r2SCAN+rVV10 run on cubic ZnS(110)/hexagonal LiO(11-20) interface finished: work of separation (WoS) = 0.788 J/m², shortest nearest-neighbor distance across the interface = 2.10 Å, interface dipole barrier = 1.27 eV
r2SCAN+rVV10 with HSE06 band edges run on Mo(110) on B2O3(01−11) (trigonal boria structure) finished: n-type SBH = 3.26 eV
r2SCAN+rVV10 with HSE06 band edges run on antifluorite Ir2P(110)/cubic MgAl2O4(110) stack (remark: this method failed a lab check: a barrier's change between two metals on one substrate) finished: n-type SBH = 4.22 eV, p-type SBH = 3.05 eV
r2SCAN+rVV10 with HSE06 band edges run on Im-3m Mo(110) on I-42d CuGaSe2(101) (remark: this method failed a lab check: a barrier's change between two metals on one substrate) finished: n-type SBH = 0.827 eV, p-type SBH = 0.537 eV
r²SCAN run on CaNi4P3 (P4/mmm) finished: bulk elastic modulus = 145 GPa
r2SCAN+rVV10 run on hexagonal LaGa2(10-12)/cubic Y3Al5O12(100) interface (remark: this method failed a lab check: work of separation) finished: work of separation (WoS) = 1.62 J/m²
r2SCAN+rVV10 with HSE06 band edges run on 3C-Ag(110)/cubic Bi4Si3O12(110) stack (remark: this method failed a lab check: a barrier's change between two metals on one substrate) finished: n-type SBH = 1.92 eV, p-type SBH = 2.91 eV
r2SCAN+rVV10 with HSE06 band edges run on SnS2 monolayer in contact with HfSiS (remark: this method failed a lab check: a barrier's change between two contacts, against spectra) finished: n-type SBH = 0.266 eV, p-type SBH = 2.20 eV